First-principles data

At the HSE06 level, interstitial oxygen near the interface between amorphous SiO2 and the underlying amorphous InGaZnO4 (3.7 Å inside a-InGaZnO4 from interface 1, coordinated by 1 O (q = +2) or by 2 Ga and 1 In (q = -2)) (remark: one site in one model; a metastable level; the glass itself may hold the carrier; includes a wider rearrangement of the stack; not converged with the cell's size; its depth differs with its charge; this method missed its lab check; includes rebonding) shows a vertical trap level ET − EV(a-InGaZnO4) for charge -1 → -2 of 3.55 eV, a Franck-Condon relaxation energy in charge state -2 after the vertical transition from -1 of 1.86 eV, a vertical trap level ET − EV(a-InGaZnO4) for charge -2 → -1 of 0.19 eV, a Franck-Condon relaxation energy in charge state -1 after the vertical transition from -2 of 1.50 eV and a configuration coordinate displacement ΔQ for the -1/-2 transition of 9.2 amu^½ Å.